PBE0-D3(BJ)//ωB97X-D3(BJ) run on gas-phase ion-pair formation e⁻ + WF6(SMe2) → WF5(SMe2)⁺ + F⁻ + e⁻ (remark: not checked against measurements) finished: thermochemical threshold energy at 0 K = 8.44 eV
ωB97M-V//r²SCAN+rVV10 run on otherwise uncovered (11-20) surface of GaN, reaction H2(g) + C2H5* → H* + C2H6(g) (exchange with a surface group; the molecule's H atom bonds to the surface group's C atom, and the rest of the molecule stays on the surface) at a surface Ga atom, with an H-terminated N neighbour, 1.14 nm² supercell (remark: not checked against measurements) finished: activation barrier (from the adsorbed state) = 1.87 eV, transition-state energy (relative to the separated reactants) = 1.70 eV, reverse barrier (from the adsorbed products) = 2.16 eV, overall barrier (largest rise from any state to a later one, desorption included) = 1.87 eV
DFT (LDA) run on a 4-layer stack of H-MoTe2 in AbA BaB AcA CaC stacking, sites lettered from the bottom, anions in capitals (remark: not checked against measurements; the LDA lacks long-range dispersion) finished: interlayer binding energy (per interface) = 14.93 meV/Å²
transition-state theory with Eckart tunneling on ωB97M-V//ωB97X-D3(BJ) run on homogeneous gas reaction RhCl(PF3)2 + SiH2 → Rh(SiH2Cl)(PF3)2 (bond insertion) (remark: this method missed its lab check on rates; in ωB97M-V at 300 °C it's limited by collisions, so only an upper bound; overstated, as the saddle lies below the reactants; may be far slower at low pressure) finished: log10 of the rate constant in cm³ molecule⁻¹ s⁻¹ (100 °C, high-pressure limit) = -9.4, log10 of the rate constant in cm³ molecule⁻¹ s⁻¹ (200 °C, high-pressure limit) = -9.3, log10 of the rate constant in cm³ molecule⁻¹ s⁻¹ (300 °C, high-pressure limit) = -9.3, log10 of the rate constant in cm³ molecule⁻¹ s⁻¹ (400 °C, high-pressure limit) = -9.2
rev-vdW-DF2 run on elementary step MoBr2* + * → MoBr* + Br* on Mo3Si(110) with Si termination (remark: this method missed its lab check) finished: activation barrier from the adsorbed reactant = 0.40 eV
rev-vdW-DF2 run on Sn_Cu in CuAl2(001) (θ phase, Al-terminated, site depth 3.5 Å) (remark: this method missed its lab check on pure metals) finished: substitution energy (Sn taken from solid α-Sn, Cu returned to solid Cu) = 1.98 eV
DFT-r2SCAN run on wurtzite zinc(II) oxide, N-for-O substitution, q = -1 (remark: such values missed their lab check, which had only other elements) finished: initial-state Zn 2p binding-energy shift from the perfect crystal (mean over 4 atoms 1.9 Å from the defect's centre) = -0.67 eV, initial-state Zn 2p binding-energy shift from the perfect crystal (one atom 3.2 Å from the defect's centre) = -0.42 eV
r²SCAN + Boltzmann transport with a constant mean free path run on rock-salt zirconium monophosphide, r2SCAN-relaxed structure (remark: not checked against measurements) finished: transverse orbital magnetoresistance Δρ/ρ (averaged over three axes, with field times mean free path at 100 T nm) = 0.34 %, transverse orbital magnetoresistance Δρ/ρ (averaged over three axes, with field times mean free path at 1000 T nm) = 12 %, longitudinal orbital magnetoresistance Δρ/ρ (averaged over three axes, with field times mean free path at 100 T nm) = 0.13 %, longitudinal orbital magnetoresistance Δρ/ρ (averaged over three axes, with field times mean free path at 1000 T nm) = 2.9 %
optB88-vdW//r²SCAN+rVV10 run on amorphous WO3 with 4.1 OH/nm² (model of the native oxide on W), reaction [C4H10O3P]* + Ru(tmm)(CO)3 → [C4H10O3P]Ru(tmm)(CO)2* + CO (Ru(tmm)(CO)3 = tricarbonyl(trimethylenemethane)ruthenium) at a full inhibitor layer of butylphosphonic acid (bound by BuPO3H2 + OH* → PC4H10O3* + H2O; 1.4 per nm²), less one molecule per cell,, 1.46 nm² of surface per supercell (remark: not checked against measurements; an unconfirmed saddle; one patch of a glass that a learned potential made) finished: transition-state energy (relative to the separated reactants) = 1.27 eV, activation barrier (from the adsorbed state) = 2.18 eV
PBE0-D3(BJ)//ωB97X-D3(BJ) run on gas-phase dissociative ionization e⁻ + AlH2(iPr) → AlH(iPr)⁺ + H + 2 e⁻ (remark: not checked against measurements) finished: thermochemical threshold energy at 0 K = 9.85 eV
rev-vdW-DF2 run on MeCp-precovered Ir(111) (1.9 ligands/nm²) with adsorbed NO, slab area 1.61 × 10⁻¹⁴ cm² per cell (remark: this method missed its lab check on clean surfaces; the clean surface's cell may differ in width) finished: change in adsorption energy from the clean surface (positive if weaker) = -0.08 eV
optB88-vdW//rev-vdW-DF2 run on surface reaction SiH4(ads) + F(ads) → SiH3(ads) + HF(ads) on Si-terminated IrSi(011) (lattice parameters b < a < c) (remark: not checked against measurements) finished: reaction energy (each species adsorbed separately) = 0.35 eV